Computed values

| Compound | Space group | Case | Method | Remark | Hole mass (harmonic mean over directions) [m_e] |
|---|---|---|---|---|---|
| Tl2Te5 | I4/m | - | r2SCAN | - | 0.306 |
| lithium niobate | C2/m | +0.5% equibiaxial strain in (001) | PBE | - | 1.524 |
| Si₅Sn | P2₁/m | +2% equibiaxial strain in (001) | PBEsol | doubtful: the gap is so narrow that the bands may be inverted | 0.227 |
| antimony sulfoiodide | Pnma | (001) in-plane biaxial strain of +2%, no out-of-plane cell relaxation | PBE+D3(BJ) | doubtful | 0.522 |
| AsCKO | R3m | - | SCAN | doubtful | 1.415 |
| AlN₃ScY | C2/m | external pressure of 3 GPa | PBEsol | doubtful: the gap is so narrow that the bands may be inverted | 0.395 |
| ordered NaLiS₀.₅Se₀.₅ | R3m | - | PBEsol | doubtful | 0.771 |
| AlO₆Y₃ | Cm | - | r²SCAN+D3(BJ)-ATM | doubtful | 1.403 |